orthorhombic calcium titanium oxide CaTi₂O₄ [Cmcm, No. 63] by r2SCAN+U -> density 4.28 g/cm³, energy above competing phases -65 meV/atom
rhombohedral chromium ruthenium carbide Cr₄RuC₄ [R3m, No. 160] by r2SCAN meta-GGA (remark: the magnetic order is undecided) -> largest atomic moment 0.74 μB, magnetisation 0.00 T, size of the spin polarisation at Fermi level 0.00 %, lead of parallel spins over the best other order -3 meV per magnetic atom
hexagonal La₂O₂S by r2SCAN+rVV10 -> density 5.77 g/cm³, energy above competing phases -117 meV/atom, cohesive energy 6.95 eV/atom [lab value: density = 5.77 g/cm³]
orthorhombic gadolinium tungsten oxide Gd₂WO₆ [P2₁2₁2₁, No. 19] by r2SCAN, with HSE06's ε∞ -> largest coupling of a longitudinal thickness vibration 0.2 %, largest longitudinal piezoelectric voltage coefficient 13.4 mV m/N, largest harvesting figure e31,f²/ε 2.8 GPa, largest coupling of a shear thickness vibration 1.6 %
tetragonal Ag₂ZnGeS₄ [P4̄2m, No. 111], temperature: 900, bands: hse06, carriers: holes, doping: 19 by phonons at Γ and the response to a field (r2SCAN) -> static permittivity, as AMSET was given it 9.3, polar phonon's effective energy 34 meV
cubic lanthanum chromium oxide LaCr₇O₁₂ [Im3̄, No. 204] by r2SCAN meta-GGA -> density 5.71 g/cm³, energy above competing phases 169 meV/atom, cohesive energy 5.58 eV/atom
Zr12O23 [P1] by r2SCAN meta-GGA -> volume 12.1 Å³/atom
tetragonal silver gold tantalum telluride Ag₂AuTaTe₄ [P4̄2m, No. 111], (100) surface by r2SCAN+rVV10 -> ionization potential 4.30 eV
Cs3PtGa2Sb3 [P-62m] by HSE06+D3 -> theoretical band gap 0.00 eV
cubic calcium magnesium oxide CaMg₃O₄ [Pm3̄m, No. 221] by r2SCAN meta-GGA -> shear modulus 111 GPa, Young's modulus 267 GPa
monoclinic Ti₁₀O₁₃N₃ [Cm, No. 8] by r2SCAN meta-GGA -> formation energy -2.94 eV/atom
tetragonal Ag₂CdGeTe₄ [I4̄m2, No. 119] by r2SCAN meta-GGA -> magnetic moment 0.00 μB/atom